Computed values

1. tetragonal ZrHfN2 (#141), (001) surface, slab thickness = 9.1 Å: DFT-PBE average distance from each atom to its closest neighbor 2.211 angstrom, extent of the slab's atomic coordinates along the surface normal 7.017 angstrom, shortest interatomic distance 2.114 angstrom
2. hexagonal AuPtBa2As2 (#187), (11-20) surface, slab thickness = 6.7 Å: DFT-PBE average distance from each atom to its closest neighbor 2.760 angstrom, extent of the slab's atomic coordinates along the surface normal 4.878 angstrom, shortest interatomic distance 2.444 angstrom
3. YB6 (Pm-3m), (111) surface, 9.3 Å film: DFT (LDA) average distance from each atom to its closest neighbor 1.777 angstrom, extent of the slab's atomic coordinates along the surface normal 7.716 angstrom, shortest interatomic distance 1.593 angstrom
4. HfSnS4 (Pc), (010) surface, 18.9 Å film: DFT-PBEsol average distance from each atom to its closest neighbor 2.508 angstrom, extent of the slab's atomic coordinates along the surface normal 18.21 angstrom, shortest interatomic distance 2.431 angstrom
5. tetragonal CoMnVTi (#99), (110) surface, slab thickness = 4.1 Å: DFT-PBE average distance from each atom to its closest neighbor 2.324 angstrom, extent of the slab's atomic coordinates along the surface normal 2.280 angstrom, shortest interatomic distance 2.269 angstrom
6. BaHfZn2 (P4/mmm), (110) surface, 7.5 Å film: DFT-PBE average distance from each atom to its closest neighbor 2.950 angstrom, extent of the slab's atomic coordinates along the surface normal 6.338 angstrom, shortest interatomic distance 2.754 angstrom
7. ZnLi, slab cut parallel to the (111) plane, ~11 Å thick, outermost Li replaced by Cu: DFT-PBE average distance from each atom to its closest neighbor 2.495 angstrom, thickness excluding van der Waals radii 8.666 angstrom, shortest interatomic distance between a substituted site and the remainder of the film 2.328 angstrom
8. trigonal Sn2GeSTe2 (#156), (11-20) surface, slab thickness = 6.3 Å: DFT-PBEsol average distance from each atom to its closest neighbor 2.663 angstrom, extent of the slab's atomic coordinates along the surface normal 4.311 angstrom, shortest interatomic distance 2.447 angstrom
9. orthorhombic Sn4Pt (#68), (110) surface, slab thickness = 5.6 Å: DFT-r2SCAN average distance from each atom to its closest neighbor 2.683 angstrom, extent of the slab's atomic coordinates along the surface normal 4.671 angstrom, shortest interatomic distance 2.661 angstrom
10. tetragonal Zn2CdS3 (#119), (100) surface, slab thickness = 5.9 Å: DFT-PBE average distance from each atom to its closest neighbor 2.354 angstrom, extent of the slab's atomic coordinates along the surface normal 4.323 angstrom, shortest interatomic distance 2.294 angstrom
11. FeB-type TiSi (#62), (010) surface, slab thickness = 5.5 Å: DFT-PBE average distance from each atom to its closest neighbor 2.450 angstrom, extent of the slab's atomic coordinates along the surface normal 3.896 angstrom, shortest interatomic distance 2.376 angstrom
12. monoclinic W2Te3S (#8), freestanding sheet, 1-layer-thick film: r²SCAN+rVV10 average distance from each atom to its closest neighbor 2.562 angstrom, thickness excluding van der Waals radii 3.856 angstrom, unit cell dimension a 6.863 angstrom, lattice parameter b 11.91 angstrom
13. InSb, slab cut parallel to the (110) plane, ~11 Å thick, outermost Sb replaced by P: DFT (LDA) average distance from each atom to its closest neighbor 2.657 angstrom, thickness excluding van der Waals radii 8.926 angstrom, shortest interatomic distance between a substituted site and the remainder of the film 2.533 angstrom
14. monoclinic SbBr3 (#12), freestanding sheet, 1-layer-thick film: PBE+D3(BJ) average distance from each atom to its closest neighbor 2.829 angstrom, thickness excluding van der Waals radii 3.303 angstrom, unit cell dimension a 6.993 angstrom
15. monoclinic WGeSn (#12), (100) surface, slab thickness = 17.3 Å: DFT-PBEsol average distance from each atom to its closest neighbor 2.728 angstrom, extent of the slab's atomic coordinates along the surface normal 16.48 angstrom, shortest interatomic distance 2.614 angstrom
16. rhombohedral Sb2Te3 (#166), freestanding sheet, 2 ML: PBE+D3(BJ) average distance from each atom to its closest neighbor 3.028 angstrom, thickness excluding van der Waals radii 17.38 angstrom, avg. interlayer spacing 10.01 angstrom